{"formula": "HfMn3Rh4", "sg": "R-3m", "xc": "DFT-r2SCAN", "cell volume per atom [A^3/atom]": 14.8}
{"formula": "SrRhAl4Si2", "sg": "P4/mmm", "case": "no spin", "xc": "DFT-r2SCAN", "cell volume per atom [A^3/atom]": 18.4}